DFT results

self-trapped holes (a peroxide at charge +2) in amorphous In-Ga-Zn oxide (In:Ga:Zn = 5:1:3), on atoms within a few Å of an O site at the top of the valence band, originally bonded to Zn at 1.95 Å, Zn at 2.05 Å, In at 2.15 Å, In at 2.19 Å | HISS (remark: a learned potential made the glass; not checked against measurements, and a related check on crystals missed; one site in one model) | transition level below conduction band (+2/0) 1.89 eV | transition level above valence band (+2/0) 1.24 eV
O-vacancy defect in a-In-Ga-Zn-O of metal composition In:Ga:Zn = 1:3:6 (atomic), sample #4, 154 atoms | HSE06 (relaxed in HSE06) (remark: a learned potential made the glass; not checked against measurements; the RPA puts such levels lower in energy; corrected for the glass's own relaxation) | transition level below conduction band (+2/0, between each charge's most stable site) 0.13 eV